First-principles data

Formula  Space group  Functional  Result  observed
Ti5O9  P-1, no. 2  hybrid DFT (HSE06)  calculated E_g^dir 1.51 eV; ρ 4.30 g/cm^3; decomposition energy (negative if stable) 20 meV/atom  density = 4.31 g/cm³ (triclinic, X-ray density)
MgMnTe2  P-4m2, no. 115  hybrid DFT (HSE06)  calculated E_g^dir 3.25 eV  -